First-principles data

We ran DFT-r2SCAN on Si on Hf's site next to interstitial H in monoclinic HfO2 in P21/c (charge -1) (remark: such values missed their lab check) and found that its initial-state O 1s binding-energy shift from the perfect crystal (one atom 2.0 Å from the defect's centre, the lower in value of 2 sorts there) is 0.46 eV, its initial-state O 1s binding-energy shift from the perfect crystal (one atom 2.0 Å from the defect's centre, the higher in value of 2 sorts there) is 0.52 eV, its initial-state O 1s binding-energy shift from the perfect crystal (one atom 2.1 Å from the defect's centre) is 0.53 eV, its initial-state O 1s binding-energy shift from the perfect crystal (one atom 2.5 Å from the defect's centre, the 3rd highest in value of 3 sorts there) is -0.93 eV, its initial-state O 1s binding-energy shift from the perfect crystal (mean over 2 atoms 2.5 Å from the defect's centre, the 2nd highest in value of 3 sorts there) is -0.83 eV and its initial-state O 1s binding-energy shift from the perfect crystal (one atom 2.5 Å from the defect's centre, the highest in value of 3 sorts there) is -0.78 eV.

We ran DFT-r2SCAN on Hf on Si's site next to a vacancy of Si in alpha-quartz SiO2 in P3221 (charge 0) (remark: such values missed their lab check) and found that its initial-state O 1s binding-energy shift from the perfect crystal (one atom 1.1 Å from the defect's centre) is 5.13 eV, its initial-state O 1s binding-energy shift from the perfect crystal (one atom 1.6 Å from the defect's centre) is 2.56 eV, its initial-state O 1s binding-energy shift from the perfect crystal (one atom 1.8 Å from the defect's centre) is 2.41 eV, its initial-state O 1s binding-energy shift from the perfect crystal (one atom 1.9 Å from the defect's centre) is -1.24 eV, its initial-state O 1s binding-energy shift from the perfect crystal (one atom 2.9 Å from the defect's centre) is -1.01 eV and its initial-state O 1s binding-energy shift from the perfect crystal (one atom 3.1 Å from the defect's centre, the lower in value of 2 sorts there) is -0.68 eV.